compound, symmetry, theory, remark, formation energy from the elements [eV atom⁻¹], experiment
Cd4HgS3Se2, Imm2, PBEsol, -, -0.52, -
Ag1 La2 Rh2, P2/m, PBEsol, doubtful: it relaxed to a cell whose proportions differ from the given one's by over 8%, -0.52, -
chalcopyrite AgGaTe2, -, optB88-vdW, -, -0.24, formation enthalpy -140.2 kJ/mol
Hf2MoIn, P4/mmm, r2SCAN, -, -0.27, -
ScTi2InC, P4/mmm, r2SCAN, -, -0.70, -
Ba2SrIn3Sn3H3, R3, LDA, -, -0.55, -
As1 C2 Si1 Ta4, P-6m2, r2SCAN, -, -0.64, -
Au1 La2 Rh3, R-3m, optB86b-vdW, -, -0.69, -
BaZnAsI, R-3m, LDA, doubtful: it includes the strain energy of another functional's geometry, -1.11, -
In2AsSb, Pmn21, PET-MAD-S 1.6 (machine-learned potential), -, -0.29, -
Al2 Se1 Y2, R-3m, r²SCAN+SOC, -, -1.13, -
ordered HgS0.25Se0.75, Pmmm, vdW-DF3-opt2, doubtful: it includes the strain energy of another functional's geometry, -0.07, -
Hf2 Pd1 Pt1, P4/mmm, r²SCAN+rVV10, -, -0.85, -
Cu1 Mo1 Nb1 Ti1, F-43m, SevenNet-l3i5 (machine-learned potential), -, -0.04, -
In2GaAl2P5, I-4m2, PBEsol, -, -0.37, -
TiMnIrSn, F-43m, r2SCAN, -, -0.39, -